Computed values

formula & symmetry & system & measured & theory & result \\
\hline
Heusler TiCu2Al & - & - & - & TM & near-Fermi-level density of states (DOS, window half-width ≈ 0.4 eV) 0.430 states/eV per atom \\
Ca2Ag3In2 & C2/m & (100) surface, film 10.2 angstroms in thickness & - & r2SCAN & surface energy 0.70 J m⁻² \\
Y5AuTe4 & I4/m & (001) surface, film 6.1 angstroms in thickness & - & r2SCAN & mean nearest-neighbor separation 2.954 angstrom; slab thickness d between the centres of the outermost atoms 3.672 angstrom; shortest interatomic contact 2.673 angstrom \\
TiPtSe3Te & P3m1 & - & - & PBEsol+DMFT & largest long-lived d-shell local moment in the paramagnetic state 0.177 μB; largest instantaneous d-shell moment m_inst 1.472 μB \\
SnS2 & Fd-3m & - & - & PET-MAD-S 1.6 (machine-learned potential) & mean atomic volume 23.6 Å³/atom \\
chalcopyrite CuGaSe2 & - & carbon atom occupying a selenium lattice site, site fraction 1/20 & undoped CuGaSe2 (chalcopyrite, I-42d): band gap 1.68 eV (300 K) & HSE06 & calculated maximum gap around the Fermi energy 0.958 eV; calculated highest occupied to lowest unoccupied eigenvalue gap 0.324 eV \\
CaSnO3 & Pnma & - & band gap 4.4 eV (orthorhombic perovskite) & r2SCAN+rVV10 & calculated bandgap 3.31 eV \\
La6NSe3S2 & C2/m & (010) surface, film 18.4 angstroms in thickness & - & HSE06 & calculated bandgap 0.00 eV \\